Calculations on a freestanding sheet of BiSbTe3 (in-plane strain: -3%, biaxial) with LDA yield a calculated band-gap energy of 0.93 eV.

Calculations on rutile TiO2 (P42/mnm) with LDA yield a calculated band-gap energy of 1.80 eV. As measured, TiO2 (P42/mnm) has a band gap of 3.0 eV (rutile).

With HSE06@PBE, we obtain for Al3P2As (Cm) a calculated band-gap energy of 2.19 eV.

With GW (G0W0@PBE), we obtain for SrI2 (strontium iodide) (Fm-3m) a calculated band-gap energy of 4.97 eV.